| formula | system | method | remark | distance of the 4 nearest-neighbour Al atoms from the vacant lattice site [Å] |
|---|---|---|---|---|
| B3 AlAs | As vacancy, charge +3 | DFT-PBEsol | a lower structure may have been missed; this charge state may not be the stable one | 3.04 |